Formula & Case & Method & Remark & ¹⁷O QCC (C_Q) [MHz] \\
\hline
reduced-density amorphous InGaZnO4 (ρ = 4.75 g cm⁻³) & O atom (bonded to 2 In, 1 Ga and 1 Zn; 1.93 Å from the defect) at interstitial H (charge -1; as a hydroxyl; nearest metals Zn at 2.3 Å, In at 2.6 Å, In at 2.7 Å, In at 2.8 Å and Ga at 2.9 Å) & HSE06 on r2SCAN geometries & such values missed their lab check; a learned potential made the glass; metals trap two of the electrons, and in HSE06 such forms are almost never as stable as charge +1; includes a lasting rearrangement of the glass & 2.83 \\